r2SCAN meta-GGA predicts that an O atom (bonded to 2 In and 1 Zn; 3.45 Å from the defect) at an O vacancy holding one H (charge +1; as H on metal; the missing O was bonded to 1 In, 2 Ga and 1 Zn; nearest metals Ga at 1.8 Å, Zn at 2.1 Å, In at 2.3 Å, Ga at 2.3 Å and Ga at 3.4 Å) in amorphous form of InGaZnO4 (remark: not checked against measurements; a learned potential made the glass; without the cell's charged background, about 0.2 eV higher per unit of positive charge; with the core hole its sign may differ) has an initial-state O 1s binding-energy shift (relative to its element's mean in the defect-free film) of -0.60 eV and an initial-state O 1s binding-energy shift (relative to the same atom without the defect) of 0.04 eV.
r2SCAN meta-GGA gives an O atom (bonded to 1 In, 1 Ga and 2 Zn; 3.49 Å from the defect) at interstitial H (charge -1; as a hydroxyl; nearest metals Ga at 2.4 Å, In at 2.7 Å, In at 2.8 Å, Zn at 3.0 Å and In at 3.0 Å) in In-Ga-Zn oxide (amorphous, 1:1:2 metal atomic ratio) (remark: not checked against measurements; a learned potential made the glass; it may ionize in a larger cell; metals trap two of the electrons, and in HSE06 such forms are almost never as stable as charge +1; includes a lasting rearrangement of the glass; without the cell's charged background, about 0.2 eV higher per unit of positive charge; with the core hole its sign may differ) an initial-state O 1s binding-energy shift (relative to its element's mean in the defect-free film) of -0.57 eV and an initial-state O 1s binding-energy shift (relative to the same atom without the defect) of -0.05 eV.
r2SCAN meta-GGA predicts that an O atom (bonded to 2 Ga and 2 Zn; 2.86 Å from the defect) at an O vacancy holding one H (charge +1; as H on metal; the missing O was bonded to 1 Ga and 2 Zn; nearest metals Ga at 1.9 Å, Zn at 2.0 Å, Zn at 2.8 Å, Zn at 3.0 Å and Zn at 3.3 Å) in In-Ga-Zn oxide (amorphous, 2:1:1 metal atomic ratio) (remark: not checked against measurements; a learned potential made the glass; without the cell's charged background, about 0.2 eV higher per unit of positive charge; with the core hole its sign may differ) has an initial-state O 1s binding-energy shift (relative to its element's mean in the defect-free film) of 0.99 eV and an initial-state O 1s binding-energy shift (relative to the same atom without the defect) of 0.03 eV.